zirconium diboride/indium phosphide (001) metal-semiconductor junction by r2SCAN with HSE06 band edges (remark: this method failed a lab check: a barrier's change between two contacts on one III–V crystal; this method failed a lab check: a barrier's change between two nitrides or other such compounds on Si or Ge) -> electron barrier 0.33 eV, hole barrier 1.00 eV
barium molybdate (001) with a niobium(111) overlayer by r2SCAN+rVV10 with HSE06 band edges (remark: this method failed a lab check: a barrier's change between two metals on one substrate) -> electron barrier 0.65 eV, hole barrier 4.87 eV
gallium(010) on alumina(11−20) (corundum type) by r2SCAN+rVV10 with HSE06 band edges -> electron barrier 3.20 eV
Fe3Ge/germanium(001) metal-semiconductor junction by r2SCAN with HSE06 band edges -> electron barrier 0.55 eV, hole barrier 0.11 eV
Ni3Ge/boron arsenide (110) metal-semiconductor junction by r2SCAN with HSE06 band edges (remark: this method failed its lab check) -> electron barrier 1.45 eV, hole barrier 0.31 eV
MoRh3/AlGaN2(0001) metal-semiconductor junction by r2SCAN with HSE06 band edges (remark: this method failed its lab check) -> electron barrier 2.34 eV, hole barrier 1.84 eV
cobalt(0001) contact to single-layer tungsten disulfide by r2SCAN+rVV10 with HSE06 band edges (remark: this method failed a lab check: a barrier's change between two contacts, against spectra) -> electron barrier 0.737 eV, hole barrier 1.33 eV
CoGa/β-Ga2O3(001) metal-semiconductor junction by r2SCAN with HSE06 band edges (remark: this method failed its lab check) -> electron barrier 1.08 eV, hole barrier 3.11 eV